Zr monomer at a close-packed step on Ag(100) by transition-state theory on RPBE with r2SCAN+rVV10's prefactor (remark: the same calculation in r2SCAN+rVV10 missed its lab check on barriers; the adatom is metastable, as it's lower once it enters or rearranges the surface; functionals disagree on its spin; the prefactor is assumed, and may be tenfold off) => exchange rate per path for step descent at 25 °C 6.6e+10 s⁻¹, exchange rate per path for step descent at 100 °C 1.4e+11 s⁻¹
Ti monomer at a close-packed step on Ir(100) by transition-state theory on PBEsol with r2SCAN+rVV10's prefactor (remark: the same calculation in r2SCAN+rVV10 missed its lab check on barriers; the prefactor is assumed, and may be tenfold off) => exchange rate per path for step descent at 25 °C 2.2e-13 s⁻¹, exchange rate per path for step descent at 100 °C 2.5e-08 s⁻¹, exchange rate per path for step descent at 250 °C 0.015 s⁻¹, exchange rate per path for step descent at 400 °C 24 s⁻¹
single antimony adatom at an A-type step, with its square microfacet, on Au(111) by transition-state theory on PBEsol with r2SCAN+rVV10's prefactor (remark: the same calculation in r2SCAN+rVV10 missed its lab check on barriers; the prefactor is assumed, and may be tenfold off; only a scale, as the barrier is under 3 kT) => exchange rate per path for step descent at 100 °C 1.9e+11 s⁻¹, exchange rate per path for step descent at 250 °C 3.9e+11 s⁻¹, exchange rate per path for step descent at 400 °C 5.9e+11 s⁻¹
Cr monomer at a close-packed step on Rh(100) by transition-state theory on PBEsol (remark: the same calculation in r2SCAN+rVV10 missed its lab check on barriers; functionals disagree on its spin; the prefactor is assumed, and may be tenfold off) => exchange rate per path for step descent at 25 °C 5400 s⁻¹, exchange rate per path for step descent at 100 °C 340000 s⁻¹, exchange rate per path for step descent at 250 °C 3.8e+07 s⁻¹, exchange rate per path for step descent at 400 °C 5.3e+08 s⁻¹
Zn/Zn(0001), single adatom at an A-type step by transition-state theory on PBEsol with r2SCAN+rVV10's prefactor (remark: the same calculation in r2SCAN+rVV10 missed its lab check on barriers; the prefactor is assumed, and may be tenfold off; only a scale, as the barrier is under 3 kT) => exchange rate per path for step descent at 100 °C 5.6e+10 s⁻¹, exchange rate per path for step descent at 250 °C 1.2e+11 s⁻¹, exchange rate per path for step descent at 400 °C 1.8e+11 s⁻¹
single ruthenium adatom at an A-type step, with its square microfacet, on Os(0001) by transition-state theory on r2SCAN+rVV10 (remark: this method missed its lab check on barriers; the prefactor is assumed, and may be tenfold off) => exchange rate per path for step descent at 25 °C 6e-07 s⁻¹, exchange rate per path for step descent at 100 °C 0.0036 s⁻¹, exchange rate per path for step descent at 250 °C 74 s⁻¹, exchange rate per path for step descent at 400 °C 18000 s⁻¹
Mn monomer at a close-packed step on Ni(100) by transition-state theory on r2SCAN+rVV10 with RPBE's prefactor (remark: this method missed its lab check on barriers; the prefactor is assumed, and may be tenfold off) => exchange rate per path for step descent at 25 °C 0.00045 s⁻¹, exchange rate per path for step descent at 100 °C 0.69 s⁻¹, exchange rate per path for step descent at 250 °C 2900 s⁻¹, exchange rate per path for step descent at 400 °C 300000 s⁻¹